Computed values

[r2SCAN+rVV10 on rev-vdW-DF2 geometries] bare Ta(110), ordered monolayer of the sulfonic acid C6H6O3S (R-SO3H → RSO3* + ½ H2, R = phenyl), 3.72 molecules per nm², 2 per cell (remark: not checked against measurements): work function of the bare surface = 5.02 eV
[r2SCAN+rVV10 on rev-vdW-DF2 geometries] clean Ir(111) single-crystal surface, ordered monolayer of the phosphonic acid C12H24F3O3P (R-PO(OH)2 → RPO3H* + ½ H2, R = 12,12,12-trifluorododecyl), packing density 3.14 molecules/nm², 1 per supercell (remark: not checked against measurements): work function of the bare surface = 5.64 eV
[rev-vdW-DF2] clean Pt(111) single-crystal surface, ordered monolayer of the sulfonic acid C6H6O3S (R-SO3H → RSO3* + ½ H2, R = phenyl), packing density 5 molecules/nm², 2 per supercell (remark: not checked against measurements): work function of the bare surface = 5.96 eV
[rev-vdW-DF2] clean tetragonal W2N(001) with the β-Mo2N structure, ordered monolayer of the phosphonic acid C8H19O3P (R-PO(OH)2 → RPO3H* + ½ H2, R = octyl), packing density 3.64 molecules/nm², 2 per supercell (remark: not checked against measurements): work function of the bare surface = 4.23 eV
[optB88-vdW on rev-vdW-DF2 geometries] bare CoSi2(111), ending in a Si-Co-Si trilayer, ordered monolayer of the thiol C6H6S (R-SH → RS* + ½ H2, R = phenyl), 3.28 molecules per nm², 2 per cell (remark: not checked against measurements; noisy by about 0.05 eV): work function of the bare surface = 5.31 eV
[BEEF-vdW on rev-vdW-DF2 geometries] clean Al(111) single-crystal surface, ordered monolayer of the alcohol C4H10O (R-OH → RO* + ½ H2, R = butyl), packing density 4.15 molecules/nm², 2 per supercell (remark: not checked against measurements): work function of the bare surface = 4.27 eV
[optB88-vdW on rev-vdW-DF2 geometries] clean ZrN(100) surface, ordered monolayer of the amine C8H19N (R-NH2 → RNH2*, R = octyl), packing density 4.77 molecules/nm², 1 per supercell (remark: not checked against measurements; noisy by about 0.05 eV): work function of the bare surface = 2.71 eV
[optB88-vdW on rev-vdW-DF2 geometries] clean RuAl(110) surface, ordered monolayer of the alkyne C6H10 (R-C≡CH → RCC* + ½ H2, R = butyl), packing density 3.99 molecules/nm², 1 per supercell (remark: not checked against measurements; r2SCAN+rVV10's magnetism here may be an artefact; noisy by about 0.05 eV): work function of the bare surface = 4.92 eV
[optB88-vdW on rev-vdW-DF2 geometries] clean NiAl(110) surface, ordered monolayer of the carboxylic acid C7H6O2 (R-COOH → RCOO* + ½ H2, R = phenyl), packing density 3.46 molecules/nm², 2 per supercell (remark: not checked against measurements; noisy by about 0.05 eV): work function of the bare surface = 4.88 eV
[BEEF-vdW on rev-vdW-DF2 geometries] bare Nb(110), ordered monolayer of the carboxylic acid C7H6O2 (R-COOH → RCOO* + ½ H2, R = phenyl), 3.72 molecules per nm², 2 per cell (remark: not checked against measurements): work function of the bare surface = 4.67 eV
[optB88-vdW on rev-vdW-DF2 geometries] clean Re(0001) single-crystal surface, ordered monolayer of the phosphonic acid C12H27O3P (R-PO(OH)2 → RPO3H* + ½ H2, R = dodecyl), packing density 5.08 molecules/nm², 1 per supercell (remark: not checked against measurements; noisy by about 0.05 eV): work function of the bare surface = 5.25 eV
[optB88-vdW on rev-vdW-DF2 geometries] clean Rh(111) single-crystal surface, ordered monolayer of the sulfonic acid C4H10O3S (R-SO3H → RSO3* + ½ H2, R = butyl), packing density 3.22 molecules/nm², 1 per supercell (remark: not checked against measurements; noisy by about 0.05 eV): work function of the bare surface = 5.46 eV